DFT results

1. O interstitial defect in the vicinity of the monoclinic HfO2(001)/a-SiO2 interface, 5.1 Å into the monoclinic HfO2 from interface 2, bonded to 3 Hf + 1 O at charge +2, bonded to 3 Hf at charge -2: DFT-HSE06 (remark: one site in one model; a metastable level; the defect moves or rebonds away from this site; this method missed its lab check) CTL (+1/0) relative to the m-HfO2 VBM 0.81 eV, (+1/0) charge transition level below the CBM of monoclinic HfO2 4.87 eV, Fermi level above the amorphous SiO2 VBM at which charge states +1 and 0 have equal formation energy 1.37 eV, E_CBM(a-SiO2) − ε(+1/0) 6.10 eV, CTL (0/-1) relative to the m-HfO2 VBM 2.11 eV, (0/-1) charge transition level below the CBM of monoclinic HfO2 3.57 eV